Calculated properties

beryllium–lanthanum neutral-atom pair in isolation, most stable electronic state found, E = 0 for the dissociated atoms by scalar-relativistic r2SCAN (remark: not checked against measurements; r2SCAN's free La atom has a configuration that isn't the lowest in CCSD(T)) → E_int at R = 2.2 Å -0.521 eV, E_int at R = 2.4 Å -0.922 eV
0.25 ML O(fcc)/Ir(111)-(2×2), surface Ir atom (bonded to H and 9 Ir, and to Si of the adsorbate; 1.1 Å below the adsorbate-free surface's top heavy atom; one of 2 alike) beside reacted SiH3 (split into Si (on Ir and O), OH (with O from the slab, with no bond to the surface) and 2 × H (on Ir)), surface coverage 0.98 nm⁻² by PBEsol ΔSCF on r2SCAN+rVV10 geometries (remark: its lab check passed, but had no case like this; other products may be lower) → binding energy Eb of the iridium 4f7/2 level with respect to the Fermi energy after calibration to one experimental line 60.63 eV, Ir 4f7/2 core-level shift with respect to the substrate line -0.18 eV
m-HfO2, vacant oxygen site, charge-state-specific ground-state geometry by DD-r2SCAN (remark: the supercell may bias an open shell's anisotropy; not checked against measurements) → lowest principal elastic dipole moment at charge +1 and EF = Ev (positive sign: defect expands the lattice) -4.5 eV, elastic dipole tensor, middle principal component, q = +1, EF at VBM, positive if the defect expands the lattice -1.7 eV, elastic dipole tensor, max. principal value (q = +1, EF at VBM, > 0 for expansion) -0.1 eV
bare a-InGaZnO4, I atom (in H2ISi; bonded to Si) of reacted SiH2I2 (split into H2ISi (on O) and I (on Zn)), surface coverage 0.86 nm⁻² by r2SCAN+rVV10 (remark: one small patch, and a learned potential made the glass; other products may be lower) → I-Si bond distance 2.47 Å, vertical offset Δz from the highest non-H atom of the pre-adsorption surface 1.2 Å
amorphous In-Ga oxide (In:Ga = 3:1), In atom (neighbours O at 2.10, 2.13, 2.14, 2.27, 2.28 and 2.29 Å; nearest metal In at 3.12 Å; 4.3 Å from the defect) at an O vacancy (charge +1; the missing O was bonded to 1 In and 2 Ga; nearest metals Ga at 1.7 Å, Ga at 2.2 Å, In at 2.2 Å, In at 3.2 Å and Ga at 3.2 Å) by LAK on r2SCAN geometries (remark: a learned potential made the glass; this form is never the stable one in HSE06) → integrated s spin density within the atom's PAW sphere 0.003 electrons, on-site p spin magnetisation within the PAW radius 0.003 electrons, on-site d spin population (PAW sphere) 0.001 electrons
gas-phase ion-pair dissociation e⁻ + SnClI → SnI⁺ + Cl⁻ + e⁻ by B2GP-PLYP-D3(BJ)//ωB97X-D3(BJ) (remark: not checked against measurements) → Eth (thermochemical, 0 K) 7.23 eV
α-quartz SiO2, iron interstitial, charge +2, spin 2, about C1 symmetry, nucleus: O with 2 Si at 1.65 to 1.68 Å and 1 Fe at 2.21 Å, 2.21 Å from the atom with the most spin by r2SCAN on HSE06 geometries → electric quadrupole interaction constant eQV_zz/h of O-17 4.70 MHz, spin-up minus spin-down electron count in the atom's Voronoi cell 0.040 electrons
inward diffusion of O at the Ta(110) surface, 1.6 O atoms/nm², from its most stable site up to 2.15 Å deep to that 2.15 to 4.3 Å deep by BEEF-vdW + harmonic transition-state theory on rescaled rev-vdW-DF2 geometries and vibrations → common logarithm of the first-order rate constant (s⁻¹) at 200 °C 4.3, common logarithm of the first-order rate constant (s⁻¹) at 300 °C 5.8, common logarithm of the first-order rate constant (s⁻¹) at 400 °C 6.8
Ti in P63/mmc, Mn on Ti's site at the I2 stacking fault on (0001) by r2SCAN meta-GGA (remark: this method probably overstates the magnetism) → magnetic moment of the manganese atom on the lattice site closest to the fault 3.62 Bohr magnetons, μ(Mn) far from the fault 3.60 Bohr magnetons
a-InGaZnO (In:Ga:Zn = 10:1:1) with one O atom replaced by N, relative to half a molecule each of N2 and O2, electron chemical potential at the CBM, O site with original nearest neighbours Ga at 1.84, 1.86 Å and Zn at 1.94 Å by r2SCAN meta-GGA (remark: a learned potential made the glass; not checked against measurements, and a related check on crystals missed; a single hole may be bound too weakly; one site in one model; includes a lasting rearrangement of the glass) → formation energy in charge state 0 4.05 eV
am-Ga2O3, nearest metal to an H on metal at interstitial H (charge -1) by r2SCAN ΔSCF (remark: not checked against measurements; a learned potential made the glass; some sites aren't minima in HSE06; some sites include a lasting rearrangement of the glass; most sites probably have a lower form) → Ga 2p binding energy shift scatter (1σ, 16 sites where the selected atom is Ga) 0.27 eV
copper–molybdenum neutral-atom pair in isolation, lowest state identified, atoms colliding head-on, vs. initial relative kinetic energy by scalar-relativistic CCSD(T) (remark: not checked against measurements; less sure, as one determinant describes the pair poorly) → distance of closest approach r0 at E = 3 eV 1.747 Å, distance of closest approach r0 at E = 10 eV 1.534 Å, distance of closest approach r0 at E = 30 eV 1.299 Å, distance of closest approach r0 at E = 100 eV 1.037 Å
Ba interstitial in a-InGaZnO4, +2 charge state, average over supercells by HSE06 on r2SCAN geometries (remark: not checked against measurements; a learned potential made the glass; a lower path may be missing) → effective migration barrier over 10 Å, measured from the lowest site 4.26 eV
InN in #186, Si_N at the (0001) I1 stacking fault, charge state -1 by PBEsol on r2SCAN geometries (remark: not checked against measurements) → dopant segregation energy at the site closest to the fault plane, taken from the side of the polar fault with the lower dopant energy, negative values meaning segregation is favored -0.071 eV
reaction of adsorbed Al(N(CH3)2)2 with adsorbed TiF4 to form adsorbed Al(N(CH3)2)2F and TiF3 on the Al-terminated (110) surface of γ-TiAl by optB88-vdW//rev-vdW-DF2 (remark: this method puts whole depositions too far uphill) → reaction energy for separately adsorbed reactants and products 0.36 eV
product adduct of the vapor-phase abstraction step AlH(CH3)2 + O → Al(CH3)2 + OH, spin multiplicity 3 by PW6B95-D3(BJ)//ωB97X-D3(BJ) (remark: not checked against measurements) → enthalpy change from the free reactants at 298 K -284.7 kJ/mol
bare TiN(100), reaction MoCl5 → MoCl4* + Cl* (dissociative adsorption), 1.16 nm² cell by r2SCAN+rVV10 (remark: not checked against measurements) → product energy referenced to the separated reactants -6.79 eV
alpha-Al2O3 in #167, hafnium at the aluminum position, charge -1, atom: O with 3 Al at 1.85 to 1.99 Å and 1 Hf at 2.22 Å, 2.2 Å from the defect by PBEsol ΔSCF on r2SCAN geometries (remark: such values missed their lab check) → binding-energy shift of the O 1s photoemission peak from its position in the defect-free material -0.50 eV
water attack facilitated by H2SO4(aq) on the SiN_x model cluster Si(NHSiH3)2F-NHSiH3 with rupture of the Si–N bond, 3 more waters included explicitly, 1 mol dm⁻³ etchant with its components already associated, proceeds associatively by ωB97M-V/C-PCM//B3LYP-D4 (remark: this method missed its lab check; the change with temperature is unreliable; ωB97M-V's Si-N barriers are far below those from measured etch rates) → log10 of the pseudo-first-order Eyring rate constant per bond in s⁻¹ at 80 °C and 1 mol/L preassociated etchant -1.6, log10 of the pseudo-first-order Eyring rate constant per bond in s⁻¹ at 160 °C and 1 mol/L preassociated etchant 0.8
YCl2⁺ + NCO⁻ channel in the electron-impact ion-pair dissociation of gas-phase YCl2(NCO) by ωB97M-V//ωB97X-D3(BJ) (remark: not checked against measurements) → Eth (thermochemical, 0 K) 8.41 eV
gaseous SiCl2(NH2), name: amidodichlorosilicon by r2SCAN-D4//ωB97X-D3(BJ) (remark: not checked against measurements) → ionization energy without geometry relaxation 8.28 eV, AIE 7.11 eV, vertical electron affinity 0.92 eV, adiabatic electron affinity 2.00 eV, vertical detachment energy (VDE) of the anion 3.00 eV
amorphous In-Ga-Zn oxide (In:Ga:Zn = 3:1:2), O atom (bonded to 2 In, 1 Ga and 1 Zn; 3.55 Å from the defect) at interstitial H (charge -1; as a hydroxyl; nearest metals Zn at 2.3 Å, Zn at 2.5 Å, In at 2.8 Å, In at 2.8 Å and Zn at 2.9 Å) by r2SCAN meta-GGA (remark: not checked against measurements; a learned potential made the glass; it may ionize in a larger cell; metals trap two of the electrons, and in HSE06 such forms are almost never as stable as charge +1; without the cell's charged background, about 0.2 eV higher per unit of positive charge; with the core hole its sign may differ) → O 1s BE shift (initial state only) vs. mean O BE of the defect-free film 1.11 eV, initial-state O 1s core-level shift (CLS) from the same atom's binding energy in the pristine structure 0.09 eV
gaseous GeFCl, name: chlorofluorogermylene by ωB97M-V without VV10//ωB97X-D3(BJ) (remark: not checked against measurements) → α_iso (static, electronic) 6.70 Å³
Al2O3/SiO2 on Si(001), Si atom (bonded to 1 O at 1.66 Å and 3 Si at 2.33 to 2.45 Å; 0.6 Å into the Si from the Si/SiO2 interface at the channel's upper face) in a stack by HSE06 ΔSCF (remark: atoms' shifts narrowly missed their lab check; one small model of the interface; the frozen core made Si's shifts 12% too large in test molecules) → ΔEB(Si 2p) referenced to the average line position inside the silicon 1.03 eV
S substituting for Si at the metastable form of the coincidence interface of C54 TiSi2(001) with N-terminated wurtzite AlN(000-1), 0.79 nm² per solute atom, 4:9 coincidence of surface unit cells, 0.1° in-plane rotation, strain in AlN of 2.5% and 1.9%, a-axis shortest and c-axis longest by RPBE (remark: the same calculation in r2SCAN missed its lab check; an idealized interface, with no sites tried inside the AlN; the clean interface may be only metastable; the conductor would break within itself first; includes a transfer of charge that parted faces wouldn't have) → change in Griffith work of interfacial separation per solute atom (Rice-Wang, negative if embrittling), solute on the AlN fracture surface 0.21 eV
β-Si3N4 in P63/m, interstitial O, charge -1, spin 1/2, about Cs symmetry, nucleus: O with 1 Si at 1.76 Å, part of the defect and with the most spin by r2SCAN on HSE06 geometries (remark: this charge is never the stable one; in a test radical the isotropic part was over 25% off the all-electron value) → ¹⁷O isotropic hyperfine coupling constant -90.0 MHz, anisotropic part b of the ¹⁷O hyperfine interaction (A∥ = a_iso + 2b) -118 MHz
reaction TiCpCl3* → TiCl3* + (Cp)* on Al-terminated Al3Ti(110) by optB88-vdW//rev-vdW-DF2 (remark: the same calculation in rev-vdW-DF2 missed its lab check; only an estimate, as no saddle converged) → activation energy from the adsorbed reactant 0.67 eV, transition-state energy referenced to the vapour-phase reactant -0.40 eV
gas-phase dissociative electron attachment e⁻ + HfCl3(SMe) → HfCl3 + SMe⁻ by ωB97M-V//ωB97X-D3(BJ) (remark: not checked against measurements) → Eth (thermochemical, 0 K) 2.06 eV
MgIn in #123 by TASK (remark: not checked against measurements) → combined area of the spin-up and spin-down Fermi surfaces 33.0 Å⁻², vF (Fermi-surface average) 16.0 ×10⁵ m/s, Fermi-level DOS per atom 0.312 states/(eV atom)
w-GaN:Y with Y at 33.3% of cation sites, (0001) film, +2% biaxial strain, one Ga32Y16N48 SQS, single-domain by DFT-LDA (remark: the same calculation in r2SCAN+rVV10 missed its lab check) → d33,eff of a clamped film along the film normal 11.37 pm/V
BF3 adsorbed on the Rh (211) facet by r2SCAN+rVV10//rev-vdW-DF2 (remark: the same calculation in rev-vdW-DF2 missed its lab check; the slab's lower magnetic state isn't used) → energy of adsorption (negative = exothermic) -0.40 eV, reaction energy to form it from the gases HF, BH3 and H2 -4.69 eV
shorted MIM capacitor with a wurtzite Al0.67Sc0.33N(0001) dielectric and Pt(111) electrodes, 8 cation planes thick, ordered alloy with zigzag chains of the rarer cation, fcc Pt strained to fit the film, abrupt single-domain model, with Al in place of all the outermost cations at its top interface, at the top electrode by LDA on r2SCAN+rVV10 geometries (remark: the same calculation in r2SCAN+rVV10 missed its lab check; includes any change in the interface's bonding) → n-type SBH difference between polarization states (away from minus toward the electrode) 0.07 eV